Simulation summary

| crystal | symmetry | case | functional | remark | result |
|---|---|---|---|---|---|
| PtPd5Cu6 | C2/m, monoclinic | gold substituting for copper (next to 6 Pd and 2 Pt), 1 in 18 | HISS | - | density of states within about 0.4 eV of the Fermi energy 0.347 states/eV per atom |
| Cs2SiH6(11-20) | P-3m1, trigonal | 8.6 Å film | PET-MAD-S 1.6 (machine-learned potential) | - | surface energy 0.35 J/m² |
| CoNi5S8 | I-4m2, tetragonal | neutral nickel vacancy (4-fold site), 28-atom cell | HSEsol | - | density of states within about 0.4 eV of the Fermi energy 0.302 states/eV per atom |
| CdPbS2 | C2/m, monoclinic | - | PET-OMat-S (machine-learned potential) | - | ΔHf -0.51 eV atom⁻¹ |
| YNiZn3(1 0 0) | P2_1/m, monoclinic | 12.1 Å film | PBEsol | - | calculated band-gap energy 0.00 eV |
| TaAg3Pt5 | Imm2, orthorhombic | - | PBEsol | - | calculated band-gap energy 0.00 eV |
| Li2O | Fm-3m | Sc substituting for Li, 1 in 32 | rSCAN | doubtful: it includes the strain energy of another functional's geometry | substitution energy 4.23 eV |
| Au4In4TeSe7 | Pm, monoclinic | - | MACE-MPA-0+D3(BJ) (machine-learned potential) | - | polycrystalline shear wave velocity 1.107 km s⁻¹; Debye temperature derived from elastic moduli 120.9 K |